Computed values

With HISS, we obtain for V_O defect in amorphous Ga$_2$O$_3$ (180-atom sample no. 6, Fermi level at the conduction band minimum, against ½O2) (remark: a learned potential made the glass; not checked against measurements; corrected for the glass's own relaxation) a lowest defect formation energy over all sites, charge state +2 of 4.02 eV.
Calculations on H interstitial in amorphous Ga-Zn-O (Ga:Zn = 1:5) (150-atom sample no. 2, Fermi level at the conduction band minimum, against ½H2) with DD-PBE0 (remark: a learned potential made the glass; not checked against measurements) yield a lowest defect formation energy over all sites, charge state +1 of -0.81 eV.
Calculations on interstitial H in amorphous Ga-Zn oxide (Ga:Zn = 5:1) (174-atom sample no. 6, Fermi level at the conduction band minimum, against ½H2) with HISS (remark: a learned potential made the glass; not checked against measurements; includes a lasting rearrangement of the glass) yield an E$_{form}$ at the most stable site (OH beside 2 trapped e⁻, q = -1) of -0.61 eV.
Calculations on H interstitial in 3:1:2 (In:Al:Zn) amorphous In-Al-Zn oxide (154-atom sample no. 3, Fermi level at the conduction band minimum, against ½H2) with HSE06 (relaxed in HSE06) (remark: a learned potential made the glass; not checked against measurements) yield a lowest defect formation energy over all sites, charge state +1 of -1.25 eV, a minimum E$_{form}$ over sites (q = -1, non-hydride structures omitted at q = -1) of 0.70 eV and an E$_{form}$ at the most stable site (OH beside 2 trapped e⁻, q = -1) of 0.15 eV.